According to r²SCAN, the (103) surface of NdTmO2Te (I4mm) has an E_surf of 0.81 J/m². At the r2SCAN+U level, La2MoO6 (I41/acd) shows a mass density of 5.78 g/cm³ and an energy relative to the most stable decomposition products of -53 meV per atom. At the r²SCAN level, the (001) surface of Sc4Nb4F27 (I4/mmm) shows an E_surf of 0.11 J/m². At the r2SCAN+rVV10 level, RbHfON (P4/nmm) (face: (0 0 1)) shows a proportion of the equilibrium crystal habit covered by {001} faces of 62 %.